DFT-LDA run on C₇Sn (Cm, No. 8) finished: volume = 10.1 Å³ per atom
SevenNet-0 (machine-learned potential) run on CdZnSSe (P3m1, No. 156), -2.4% isotropic strain within the (0001) plane finished: energy relative to the unstrained cell = 8.806 meV/atom, mean in-plane stress, positive in tension = -2.431 GPa
r2SCAN meta-GGA run on PdNiGeSi (P4mm, No. 99) finished: density of states within about 0.2 eV of the Fermi level = 0.277 states/eV per atom
HSE03 run on GaAlPAs (Pmm2, No. 25) finished: computed band gap = 1.88 eV